crystal  space group  theory  spin polarization P of the electric current (P < 0 for minority spin) [%]  lowest Drude plasma frequency in any crystal direction [eV]  maximum plasma frequency over all directions [eV]  electron mean free path–resistivity product λρ_0 [10⁻¹⁶ Ω m²]  best-axis resistivity scaling figure of merit ρ$_{0}$ × λ [10⁻¹⁶ Ω m²]  highest ρλ among the transport axes [10⁻¹⁶ Ω m²]
tetragonal Ni$_{2}$Mn  I4$_{1}$/amd  DFT-r2SCAN  51  4.82  5.30  10.3  9.0  14.5
tetragonal Al$_{3}$Fe$_{2}$  I4/mmm  DFT-r2SCAN  0.00  1.66  3.44  16.7  12.7  43.9
rhombohedral Co$_{4}$Fe$_{3}$Mn  R$\bar{3}$m  DFT-r2SCAN  75  5.87  5.94  9.5  9.4  9.5
cubic Ga$_{3}$BeCo$_{8}$WTa$_{3}$  Pm$\bar{3}$m  DFT-r2SCAN  100  3.03  3.03  26.5  26.5  26.5
rhombohedral Al$_{3}$FeZr$_{2}$  R$\bar{3}$m  DFT-r2SCAN  1  3.16  4.22  14.3  10.5  17.4
TiTa3Ni12  P4/mmm  DFT-r2SCAN  0.00  3.93  4.10  13.7  13.1  15.2
orthorhombic Al$_{4}$Ba  Imma  DFT-r2SCAN  0.00  3.09  5.19  20.9  14.1  30.1
monoclinic Al$_{9}$Ir$_{2}$  P2$_{1}$/c  DFT-r2SCAN  0.00  2.42  3.69  30.3  22.6  41.7
trigonal Al$_{2}$Os$_{2}$FeTi  P$\bar{3}$m1  DFT-r2SCAN  0.00  1.78  1.81  38.4  37.6  40.1
hexagonal Ni$_{6}$HfSi$_{4}$  P$\bar{6}$m2  DFT-r2SCAN  0.00  2.92  3.57  15.0  11.5  17.7
tetragonal Ni$_{4}$Mo$_{2}$Ta$_{3}$  I4/mmm  DFT-r2SCAN  0.00  2.30  4.36  14.8  11.3  37.8
tetragonal Ru$_{2}$LuSi$_{2}$  I4/mmm  DFT-r2SCAN  0.00  4.35  5.39  13.1  10.0  15.5
TmLu3Al8  P3m1  DFT-r2SCAN  0.00  4.05  4.49  15.1  14.5  15.4
ScPtAl  P63/mmc  DFT-r2SCAN  0.00  4.61  6.07  12.9  9.1  16.4
HfCoSi  Pnma  DFT-r2SCAN  -11  1.79  1.88  33.5  31.0  35.7
cubic Al$_{2}$Co  Fm$\bar{3}$m  DFT-r2SCAN  0.00  6.55  6.55  7.7  7.7  7.7